When rhombohedral C3 N1 Sc8 (R-3m) is calculated with DFT-r2SCAN, the bulk modulus is 95 GPa.

When monoclinic LaAs2 (lanthanum diarsenide) (P2_1/c) is calculated with r2SCAN+rVV10, the bulk modulus is 68 GPa.

We ran DFT-r2SCAN on monoclinic Cd1 O9 Sb4 (P2/c) and found that its bulk modulus is 89 GPa.

When tetragonal plutonium indium antimonide PuIn2Sb (P4/mmm) is calculated with DFT-r2SCAN, the bulk modulus is 55 GPa.

We ran DFT-r2SCAN on orthorhombic Ca-Ni-In compound CaNiIn2 (Cmcm) and found that its bulk modulus is 64 GPa.

When rhombohedral O6 Te1 Tl6 (R-3) is calculated with r2SCAN+U, the bulk modulus is 33 GPa.

When wurtz-kesterite Li2ZnSnS4 is calculated with r2SCAN+rVV10, the bulk modulus is 44 GPa.

We ran DFT-r2SCAN on Zn5SeS4 (I-4) and found that its bulk modulus is 76 GPa.